formula; space group; system; theory; remark; computed band-gap energy [eV]
Hf2InTe4; #10; [010] axis strained by +3%, remaining dimensions unchanged; hybrid DFT (HSE06); -; 0.00
laitakarite (Bi4Se3); -; [0001] axis strained uniaxially by -1.2%; DFT-LDA; -; 0.00
Zr3ZnP; #63; -; HSEsol; doubtful: it relaxed to a cell whose proportions differ from the given one's by over 8%; 0.00
VMnGa; #107; -; hybrid DFT (HSE06); -; 0.00